Calculated properties

At the r²SCAN+rVV10 level, ordered Mg0.2Hg0.4Cd0.4Te (space group I-4m2) shows a density of 6.22 g/cm³, an energy above competing phases of 4 meV/atom and a cohesive energy of 2.32 eV/atom. At the r²SCAN+rVV10 level, Cd2Zn5Cl12 (space group Cm) shows a density of 3.46 g/cm³, an energy above competing phases of 37 meV/atom and a cohesive energy of 2.72 eV/atom. At the r²SCAN+rVV10 level, AlAs3In2 (space group Cmc2_1) shows a density of 5.09 g/cm³, an energy above competing phases of 17 meV/atom and a cohesive energy of 3.46 eV/atom. At the r²SCAN+rVV10 level, Br2CTi2 (space group R-3m) shows a density of 5.16 g/cm³, an energy above competing phases of -33 meV/atom, a cohesive energy of 5.38 eV/atom and a states at Fermi level of 0.24 per eV per atom. At the DFT-r2SCAN level, Au4C3Ti4 (space group R-3m) shows a density of 11.24 g/cm³, an energy above competing phases of -5 meV/atom, a cohesive energy of 5.70 eV/atom and a states at Fermi level of 0.28 per eV per atom. At the DFT-r2SCAN level, D03 AlCu3 shows a density of 7.48 g/cm³, an energy above competing phases of 17 meV/atom, a cohesive energy of 4.00 eV/atom and a states at Fermi level of 0.26 per eV per atom. According to DFT-r2SCAN, Ca3IrO6 (space group R-3) has a density of 4.91 g/cm³, an energy above competing phases of -48 meV/atom and a cohesive energy of 5.41 eV/atom. At the DFT-r2SCAN level, KMo8O32Pb7 (space group P-4) shows a density of 6.46 g/cm³, an energy above competing phases of 17 meV/atom, a cohesive energy of 5.23 eV/atom and a states at Fermi level of 0.19 per eV per atom. At the DFT-r2SCAN level, MgTi3O6 (space group R3) (no spin) shows a density of 4.28 g/cm³, a cohesive energy of 6.45 eV/atom and a states at Fermi level of 0.542 per eV per atom. At the r²SCAN+D4 level, Al5SbSi2Te4 (space group C2/m) shows a density of 3.90 g/cm³ and an energy above competing phases of 48 meV/atom. According to DFT-r2SCAN, B2Ga3Ni5 (space group P4/mbm) has a density of 8.28 g/cm³, an energy above competing phases of 147 meV/atom, a cohesive energy of 4.63 eV/atom and a states at Fermi level of 0.34 per eV per atom. At the r²SCAN+rVV10 level, Pb2MgTeO6 (space group R-3) shows a density of 8.73 g/cm³, an energy above competing phases of -16 meV/atom and a cohesive energy of 4.44 eV/atom.